DFT results

Q: What does r²SCAN+rVV10 give for wurtzite-type AlN with calcium substituted on 4.17% and silicon on 4.17% of the cation sites (stress-free, one quasi-random Al44Ca2Si2N48 cell, lowest unconstrained path found for polarization reversal in 48 formula units) (remark: not checked against measurements)?
A: The switching barrier is 87.8 meV per formula unit.

Task: estimate the DFT-LDA result for wurtzite Al0.75Sc0.25N with charge-compensating vacancies on 4.17% of cation sites and 4.17% of N sites (stress-free, one quasi-random Al34Sc12N46 cell, lowest unconstrained path found for polarization reversal in 48 formula units) (remark: not checked against measurements).
Answer: switching barrier 52.1 meV per formula unit

Q: What does DFT (PBEsol) give for Pca2₁ HfO2 with 12.5% Fe on cation sites, compensated by vacancies on 3.12% of O sites (stress-free, one quasi-random Hf28Fe4O62 cell, uniform polarization reversal with the polar and spacer layers swapping roles) (remark: not checked against measurements; an electronic state is unsure; another path to the same state is lower)?
A: The switching barrier is 117.1 meV per formula unit.

Q: What does r2SCAN meta-GGA give for wurtzite AlN with In on 41.7% of the cation sites (stress-free, one quasi-random Al28In20N48 cell, lowest unconstrained path found for polarization reversal in 48 formula units) (remark: not checked against measurements)?
A: The switching barrier is 89.1 meV per formula unit.

Q: What does HSE06 on r²SCAN+rVV10 geometries give for polar orthorhombic (Pca21) HfO2 with Mg on 3.12% of the cation sites and compensating vacancies on 1.56% of the O sites ((111) film at +1% biaxial strain, one quasi-random Hf31MgO63 cell, uniform polarization reversal with the polar and spacer layers swapping roles) (remark: not checked against measurements; may be too low, as this method's own top may lie elsewhere; another path to the same state is lower)?
A: The switching barrier is 43.9 meV per formula unit.

Task: estimate the DFT (PBEsol) result for Pca2₁ Hf0.5Zr0.5O2 with 6.25% Ga on cation sites, compensated by vacancies on 1.56% of O sites ((111) film at 0% biaxial strain, one quasi-random Hf15Zr15Ga2O63 cell, uniform polarization reversal with the polar and spacer layers swapping roles) (remark: not checked against measurements).
Answer: switching barrier 42.5 meV per formula unit, energy of the reversed state relative to the start, with the dopants left in place 20.5 meV per formula unit and spontaneous polarization (half the charge switched along c) 45.9 μC/cm²

Task: estimate the r²SCAN+rVV10 result for GaN (wurtzite), La content 33.3% of cation sites ((0001) film at +1% biaxial strain, one quasi-random Ga32La16N48 cell, lowest unconstrained path found for polarization reversal in 48 formula units) (remark: not checked against measurements; the path passes a structure below both polar states).
Answer: switching barrier 25.5 meV per formula unit

Task: estimate the r2SCAN meta-GGA result for Al,Ti-codoped polar orthorhombic (Pca2_1) Hf0.5Zr0.5O2 with Al on 12.5% and Ti on 6.25% of the cation sites and compensating vacancies on 3.12% of the O sites (stress-free, one quasi-random Hf13Zr13Al4Ti2O62 cell, uniform polarization reversal with the polar and spacer layers swapping roles) (remark: not checked against measurements; a more distorted form of the stress-free polar phase is lower).
Answer: switching barrier 35.9 meV per formula unit, energy of the reversed state relative to the start, with the dopants left in place 3.7 meV per formula unit and spontaneous polarization (half the charge switched along c) 36.6 μC/cm²

Q: What does DFT-LDA give for AlN (wurtzite), La content 16.7% of cation sites (stress-free, one quasi-random Al40La8N48 cell, lowest unconstrained path found for polarization reversal in 48 formula units) (remark: not checked against measurements)?
A: The switching barrier is 46.3 meV per formula unit.

Q: What does HSE06 on r²SCAN+rVV10 geometries give for Hf0.5Zr0.5O2:Ce (Pca2₁, Ce on 6.25% of cation sites) ((001) film at +1% biaxial strain, one quasi-random Hf15Zr15Ce2O64 cell, lowest unconstrained path found for polarization reversal in 32 formula units) (remark: not checked against measurements)?
A: The switching barrier is 23.2 meV per formula unit.

Task: estimate the r2SCAN meta-GGA result for polar orthorhombic (Pca21) HfO2 with Sr on 6.25% of the cation sites and compensating vacancies on 3.12% of the O sites, with the dopants filling adjacent cation planes in turn, normal to the polar phase's b axis (stress-free, Hf30Sr2O62 cell, lowest unconstrained path found for polarization reversal in 32 formula units) (remark: not checked against measurements; may be too low).
Answer: switching barrier 46.1 meV per formula unit

Task: estimate the r²SCAN+rVV10 result for wurtzite-structure GaN ((0001) film at +2% biaxial strain, uniform polarization reversal through the layered hexagonal structure) (remark: not checked against measurements).
Answer: switching barrier 486.6 meV per formula unit